DFT results

Within DFT (LDA), rock-salt MgO with 2 Be for Mg in 16 formula units (one quasi-random cell, stress-free) (remark: not checked against measurements) is found to have a total energy referenced to 0.875 NaCl-type MgO plus 0.125 wurtzite-type BeO of 183.7 meV per formula unit.